Computed values

compound  symmetry  system  functional  bulk modulus [GPa]
BaCaBiBr  R-3m  on the lattice of BaCaSbBr  DFT (PBEsol)  33